Calculations on Sb$_\text{Sn}$ (3-fold site) in Ge$_2$Si$_3$C$_3$Sn$_2$ [P3m1, no. 156] (1 in 6) with rSCAN yield an electronic DOS in a window of about ±0.4 eV centered on the Fermi energy of 0.139 states/eV per atom.
Calculations on Hf$_2$CN [P4/mmm, no. 123] with GGA-PBE yield an electronic DOS in a window of about ±0.4 eV centered on the Fermi energy of 0.225 states/eV per atom.
Calculations on Ti2InC [P63/mmc] with r2SCAN meta-GGA yield an electronic DOS in a window of about ±0.4 eV centered on the Fermi energy of 0.329 states/eV per atom.
With r2SCAN meta-GGA, we obtain for Pd$_\text{Rh}$ in Li-Rh-Pt-Ga compound Li$_2$RhPtGa$_4$ [R$\bar{3}$m, no. 166] (under +2% of biaxial strain in the (0001) plane ({111} on the underlying cubic axes), 14.3% Pd) an electronic DOS in a window of about ±0.4 eV centered on the Fermi energy of 0.313 states/eV per atom.
With rVV10, we obtain for ordered W$_{0.5}$Mo$_{0.5}$STe [Pm, no. 6] (remark: doubtful: the average over energy may be far from the value at the Fermi level itself, and can even change the other way) an electronic DOS in a window of about ±0.4 eV centered on the Fermi energy of 0.312 states/eV per atom.
Calculations on neutral Vac$_\text{Pd}$ (site 1 of 2) in α-NbPd$_3$ (36-atom cell) with GGA-PBEsol yield an electronic DOS in a window of about ±0.4 eV centered on the Fermi energy of 0.509 states/eV per atom.
With GGA-PBEsol, we obtain for HfZrCN [R3m, no. 160] an electronic DOS in a window of about ±0.4 eV centered on the Fermi energy of 0.241 states/eV per atom.
With GGA-PBEsol, we obtain for neutral Vac$_\text{K}$ in potassium copper selenide (KCu$_4$Se$_3$) [P4/mmm, no. 123] (32-atom cell) an electronic DOS in a window of about ±0.4 eV centered on the Fermi energy of 0.520 states/eV per atom.
Calculations on Sb substituting for Te in Ti3Se4Te2 [P-3m1] (1 in 8) with optB88-vdW yield an electronic DOS in a window of about ±0.4 eV centered on the Fermi energy of 0.420 states/eV per atom.
With rev-vdW-DF2, we obtain for P$_\text{Te}$ (site 1 of 8) in ordered TiW$_{0.5}$Mo$_{0.5}$Te$_4$ [P3m1, no. 156] (1 in 24) an electronic DOS in a window of about ±0.4 eV centered on the Fermi energy of 0.434 states/eV per atom.
Calculations on hafnium tantalum molybdenum carbide (HfTa$_2$Mo$_3$C$_6$) [Pm, no. 6] with DFT-LDA yield an electronic DOS in a window of about ±0.4 eV centered on the Fermi energy of 0.406 states/eV per atom.
Calculations on Y$_\text{Nb}$ (site 3 of 3) in NbSiC$_2$ [P3m1, no. 156] (1 in 9) with DFT-LDA yield an electronic DOS in a window of about ±0.4 eV centered on the Fermi energy of 0.353 states/eV per atom.
Calculations on Ag$_\text{Au}$ in gold antimonide (AuSb$_2$) [Pa$\bar{3}$, no. 205] (1 in 8) with r2SCAN meta-GGA yield an electronic DOS in a window of about ±0.4 eV centered on the Fermi energy of 0.397 states/eV per atom.
With GGA-PBE, we obtain for niobium titanium nitride (Nb$_4$TiN$_5$) [I4/mmm, no. 139] an electronic DOS in a window of about ±0.4 eV centered on the Fermi energy of 0.461 states/eV per atom.
With DFT-LDA, we obtain for Sn$_\text{Nb}$ in Nb-Mo compound NbMo$_2$ [P$\bar{3}$m1, no. 164] (under +2.4% of biaxial strain in the (0001) plane ({111} on the underlying cubic axes), 25% Sn) an electronic DOS in a window of about ±0.4 eV centered on the Fermi energy of 0.628 states/eV per atom.
With GGA-PBEsol, we obtain for In$_\text{Si}$ in WGeSi [I4mm, no. 107] (20% In) an electronic DOS in a window of about ±0.4 eV centered on the Fermi energy of 0.273 states/eV per atom.
With GGA-PBE, we obtain for neutral Vac$_\text{Tl}$ in antiperovskite Ti$_3$TlC (35-atom cell) an electronic DOS in a window of about ±0.4 eV centered on the Fermi energy of 0.839 states/eV per atom.
With r2SCAN meta-GGA, we obtain for GeSi$_3$C [P1, no. 1] an electronic DOS in a window of about ±0.4 eV centered on the Fermi energy of 0.045 states/eV per atom.
Calculations on Bi$_\text{Sb}$ in A7 Sb (1 in 32) with r2SCAN meta-GGA yield an electronic DOS in a window of about ±0.4 eV centered on the Fermi energy of 0.176 states/eV per atom.
Calculations on neutral Vac$_\text{Nb}$ (next to 6 C) in Nb$_5$C$_2$N$_3$ [P$\bar{6}$m2, no. 187] (40-atom cell) with GGA-PBE yield an electronic DOS in a window of about ±0.4 eV centered on the Fermi energy of 0.352 states/eV per atom.
Calculations on 4Hb-TaSe$_2$ [P6$_3$/mmc, no. 194] with PBE+D3(BJ) yield an electronic DOS in a window of about ±0.4 eV centered on the Fermi energy of 0.536 states/eV per atom.
Calculations on tantalum hafnium manganese antimonide (Ta$_3$Hf$_2$MnSb$_2$) [Pm, no. 6] with vdW-DF yield an electronic DOS in a window of about ±0.4 eV centered on the Fermi energy of 0.752 states/eV per atom, a degree of spin polarisation around E$_F$ of -9.72 % and a largest atomic spin magnetic moment of 2.014 μ_B.
Calculations on Sb$_\text{Ti}$ in TiMoS$_2$Se$_2$ [P3m1, no. 156] (1 in 4) with PBE+D3(BJ) yield an electronic DOS in a window of about ±0.4 eV centered on the Fermi energy of 0.317 states/eV per atom.
With r2SCAN meta-GGA, we obtain for B substituting for C (site 3 of 6) in NbSi5C6 [P3m1] (4.17% B) an electronic DOS in a window of about ±0.4 eV centered on the Fermi energy of 0.157 states/eV per atom.
With r2SCAN meta-GGA, we obtain for Mo$_\text{Cr}$ in titanium chromium carbide (TiCrC$_2$) [R$\bar{3}$m, no. 166] (1 in 7) an electronic DOS in a window of about ±0.4 eV centered on the Fermi energy of 0.480 states/eV per atom.
With revPBE, we obtain for TaNbAsP [Cm] (under -0.75% of biaxial strain in the (010) plane (on the ordered crystal's own axes)) an electronic DOS in a window of about ±0.4 eV centered on the Fermi energy of 0.234 states/eV per atom.
With GGA-PBEsol, we obtain for Ru$_\text{Pd}$ in Pd [Fm$\bar{3}$m, no. 225] (1 in 27) an electronic DOS in a window of about ±0.4 eV centered on the Fermi energy of 1.596 states/eV per atom.
Calculations on Ru$_\text{Ir}$ in Ir-Cu-Al compound IrCu$_6$Al [P4/mmm, no. 123] (1 in 4) with DFT-LDA yield an electronic DOS in a window of about ±0.4 eV centered on the Fermi energy of 0.376 states/eV per atom.
With GGA-PBEsol, we obtain for neutral Vac$_\text{Si}$ (next to 4 C) in Sn$_2$Si$_4$C$_3$Ge$_3$ [Pmm2, no. 25] (24-atom cell) (remark: doubtful: the cell, or its vacuum, may be too small for this result) an electronic DOS in a window of about ±0.4 eV centered on the Fermi energy of 0.258 states/eV per atom.
Calculations on the Rh-Co compound RhCo [P$\bar{6}$m2, no. 187] (under +2% of biaxial strain in the (0001) plane) with GGA-PBEsol yield an electronic DOS in a window of about ±0.4 eV centered on the Fermi energy of 1.240 states/eV per atom, a degree of spin polarisation around E$_F$ of -8.05 % and a largest atomic spin magnetic moment of 1.929 μ_B.
Calculations on Cd substituting for Mg in MgCuZn [Imma] (25% Cd) with r2SCAN meta-GGA yield an electronic DOS in a window of about ±0.4 eV centered on the Fermi energy of 0.216 states/eV per atom.
Calculations on neutral Vac$_\text{Cu}$ in a sheet of copper bromide (CuBr$_2$) (36-atom cell) with PBE+D3(BJ) (remark: doubtful: the cells may be in different spin or electronic states, so their differences needn't come from the stated change) yield an electronic DOS in a window of about ±0.4 eV centered on the Fermi energy of 0.781 states/eV per atom.